compound, symmetry, system, theory, remark, result, measured
SrCa5P4, #164, start: r²SCAN, GW (G0W0 from r²SCAN), -, calculated bandgap 2.79 eV, -
Zr2Cd4O, R-3m, -, r2SCAN, -, average volume per atom 18.8 Å³ per atom, -
Mn2TeI2, #9, -, r2SCAN, -, formation enthalpy -0.64 eV/atom, -
FeCoNiP, I-4, -, r2SCAN, -, formation enthalpy -0.35 eV/atom, -
CuGaGeS4, #3, -, r²SCANh, -, calculated bandgap 2.25 eV, -
Nd3Co11B4, #191, -, r2SCAN, 4f moments left out, largest atomic magnetic moment 1.97 μ_B; saturation magnetic polarisation Js 0.52 T; absolute spin polarisation at the Fermi level 62 %; energy by which FM order is favored over the best competing order 5 meV per magnetic atom, "ordered moment 2.1 μB (for Nd, 2 K, 1a site, neutron diffraction), saturation moment per atom 0.678 μB"
CaHfO3, #148, -, r²SCANh, -, calculated lowest direct bandgap 6.58 eV; crystallographic density Dx 6.59 g/cm^3; decomposition energy (negative if stable) 31 meV atom⁻¹, -
NiMnTe, #216, -, r2SCAN, -, formation enthalpy -0.33 eV/atom, -
Sm2Mg5Ni2Cd, C2/m, -, r2SCAN, -, formation enthalpy -0.20 eV/atom, -
La2Ni2O5, #15, -, r2SCAN, -, magnetic moment 0.00 μ_B/atom, -
U2GeN2, I4/mmm, -, r2SCAN, -, crystallographic density Dx 10.97 g/cm^3; decomposition energy (negative if stable) 2 meV atom⁻¹; cohesive energy (E_coh) 6.16 eV/atom; DOS at the Fermi level 0.70 per eV per atom, -
Mo2Tc3N3, #187, -, r2SCAN, -, crystallographic density Dx 9.95 g/cm^3; cohesive energy (E_coh) 5.87 eV/atom; DOS at the Fermi level 0.52 per eV per atom, -